Calculated properties

compound  space group  case  experiment  method  remark  E_surf [J/m²]
SrAu2ZnSn  I-4m2  (100) surface, 11.0 Å film  -  r²SCAN  -  0.81
orthorhombic-I ZrO2  Pbca  (010) surface, 5.0 Å film  ZrO2 (amorphous): mean surface energy = 0.5 J/m² (surface in air, drop solution calorimetry)  rigid-ion Morse (force field)  -  2.76
ordered In₀.₇₅Ga₀.₂₅P  I-42m  (100) surface, slab thickness = 14.4 Å  -  HSE  -  1.03
HfAs  Cmcm  (001) surface, slab thickness = 17.5 Å  -  PET-MAD-S 1.6 (machine-learned potential)  -  1.97
Y₂PtAl  P4/mmm  (110) surface, slab thickness = 12.5 Å  -  MACE-MPA-0 (machine-learned potential)  -  1.01
Ni₄AgAl₅  P4/mmm  (110) surface, slab thickness = 8.1 Å  -  MACE-MPA-0 (machine-learned potential)  -  1.37
Ti₂In₂N  R-3m  (10-11) surface, slab thickness = 10.8 Å  -  HSE  doubtful: it includes the strain energy of another functional's geometry  1.64
NbMo₂  I4/mmm  (001) surface, slab thickness = 9.5 Å  -  GGA-PBEsol  -  4.02
In3Se2S2  C2/m  (010) surface, 9.6 Å film  -  r²SCAN+D3(BJ)-ATM  -  0.52
WPtNi₂  I-4m2  (100) surface, slab thickness = 5.5 Å  -  vdW-DF3-opt1  doubtful: it includes the strain energy of another functional's geometry  3.05
In₃PAs₂  Imm2  (100) surface, slab thickness = 8.5 Å  -  PET-MAD-S 1.6 (machine-learned potential)  -  0.61
Ta₄Pt  I4/m  (100) surface, slab thickness = 3.5 Å  -  TM  doubtful: it includes the strain energy of another functional's geometry  2.82